{"compound": "ZnO", "space_group": "P63mc", "system": "As_O at the perfect basal screw dislocation, Burgers vector 1/3⟨11-20⟩, line along ⟨11-20⟩, core structure: shuffle set, in the middle of a six-membered ring, one defect per 12.9 Å of line", "method": "r2SCAN meta-GGA", "As nearest-neighbour distance at the dislocation core (q = +3) [Å]": 1.83, "net atomic charge of As at the dislocation core from Löwdin population analysis, charge state +3 [e]": 0.24, "separation between the most favourable binding site and the centre of the dislocation core in charge state +3 [Å]": 1.8, "excess Voronoi cell volume in the defect-free core at its preferred segregation site (charge state +3) [%]": -1.8}